Calculated properties

[HSE06] LiLa₂AuO₂Te₂ (space group P-4m2): electron effective mass = 4.28 m_e
[r²SCAN] Rb₂K₂ZnCdPbSn (space group Cm), 1 + 1 superlattice: electron effective mass = 0.69 m_e
[HSE06] MgZnC₂N₄ (space group R-3m), 1 + 1 superlattice: electron effective mass = 0.77 m_e
[PBEsol] GaVO₄ (space group I-4): electron effective mass = 2.34 m_e
[r²SCAN] HfGeO₄ (space group I4₁/amd): electron effective mass = 0.47 m_e
[HSE06] Lu₂TaNbO₈ (space group P-1), 2 + 2 superlattice (remark: doubtful): electron effective mass = 1.98 m_e
[MGGAC] B₂AsP (space group P-4m2), 4 + 4 superlattice: electron effective mass = 0.34 m_e
[PBEsol] TiGeO₄ (space group I4₁/a) (remark: doubtful): electron effective mass = 2.85 m_e
[PBEsol] BiSbO₄ (space group I4₁/a): electron effective mass = 0.75 m_e
[PBEsol] Rb₂SrCaAsP (space group Pmm2), 1 + 1 superlattice: electron effective mass = 0.24 m_e
[r²SCAN] CdSiAsP (space group P-4), 2 + 2 superlattice: electron effective mass = 0.37 m_e
[SG4] SnPbMg2Se2Te2 (space group P3m1), 2 + 2 superlattice (remark: doubtful): electron effective mass = 0.32 m_e
[PBEsol] MgSnSb2 (space group I-42d): electron effective mass = 0.04 m_e
[PBEsol] Ca₂Pb₄Te₃Se₃ (space group Pmmn), 2 + 2 superlattice (remark: doubtful): electron effective mass = 0.19 m_e
[HSE06] BaSrGaNbO6 (space group F-43m), 1 + 1 superlattice (remark: doubtful): electron effective mass = 1.25 m_e
[PBEsol] Pt₂SnGeO₂ (space group Pc), 1 + 1 superlattice: electron effective mass = 0.28 m_e
[LAK] GaNbO₄ (space group P2/c): electron effective mass = 1.11 m_e
[PBEsol] SnS₂ (space group I-42d): electron effective mass = 0.29 m_e
[EV93] NiPtO4 (space group P-3m1), 3 + 3 superlattice: electron effective mass = 1.42 m_e
[r²SCAN] Na₂SrSeS (space group P3m1), 3 + 3 superlattice: electron effective mass = 0.28 m_e
[OFR2] CsRb₂Au₃As₂ (space group R-3m) (remark: doubtful): electron effective mass = 0.34 m_e
[PBEsol] Mg₂Zn₂SSe₃ (space group Fmm2), 1 + 1 superlattice: electron effective mass = 0.15 m_e
[PBEsol] YS₂ (space group Immm) (remark: doubtful: two programs disagree under PBEsol): electron effective mass = 0.53 m_e